Computed values

TASK gives ordered Ga0.125Al0.875P0.25As0.75 (space group Pm, No. 6) (-2% (100) biaxial strain) a direction-averaged hole mass m_h (harmonic mean) of 0.321 m₀. DFT-r2SCAN predicts that ordered Hf1.5Zr0.5CTe (space group P3m1, No. 156) has an E_f of -1.00 eV per atom. SevenNet-0+D3(BJ) (machine-learned potential) predicts that Na2ReF6 (space group P-3m1, No. 164) has an E_f of -2.35 eV per atom. DFT-HSE06 gives CrSi (space group Pm-3m, No. 221) a magnetic moment of 1.01 Bohr magnetons per atom. WC predicts that Sn2C (space group Fm-3m) has an E_f of 1.33 eV per atom. HSE12s predicts that Mo2CrPdN (space group P4/mmm, No. 123) (remark: doubtful) has a magnetic moment of 0.20 Bohr magnetons per atom. optB88-vdW gives V11Ir (space group Immm) a density of states within about 0.4 eV of the Fermi energy of 1.255 states/eV per atom. DFT-HSE06 gives LiAuBr2 (space group R-3m, No. 166) an E_f of -0.96 eV per atom. DFT-r2SCAN predicts that Ca2IrZnC (space group P4/mmm) has a computed band gap of 0.00 eV. OFR2 gives ZrNbC2 (space group P-6m2, No. 187) (external pressure of 5 GPa) an average volume per atom of 11.7 Å³ per atom. DFT-r2SCAN predicts that cubic V3Si (uniaxial strain ∥ [110]: +1%) has a density of states within about 0.2 eV of the Fermi energy of 1.405 states/eV per atom, an E_strained − E_unstrained of 0.132 meV atom⁻¹ and an axial stress under uniaxial loading (tensile positive) of 1.562 GPa. DFT (LDA) predicts that η-AuSn4 (space group Ccce) (started as Ccce) has a computed band gap of 0.00 eV.